Within HSE06, the vacancy-aluminum pair (V_C–Al_C) in C (No. 227) (μ_tot(q = +1) = 0 μB, μ_tot(q = 0) = 1 μB) (remark: such barriers missed their lab check, and real ones can be far lower) is found to have a Marcus barrier for valence-band hole capture by the 0 charge state of 0.50 eV.
The vacancy-nitrogen pair (V_O–N_O) in monoclinic Ga2O3 (first O site 4-coordinate by Ga, mean 2.01 Å, second O site 3-coordinate by Ga, mean 1.87 Å, spin-only moments 1 μB (charge 0) and 0 μB (charge -1), charge 0 in a higher-lying local minimum) was studied in r2SCAN (remark: one charge is never the lowest (negative U); the host also self-traps holes; such barriers missed their lab check, and real ones can be far lower), where its Marcus barrier for valence-band hole capture by the -1 charge state equals 0.02 eV.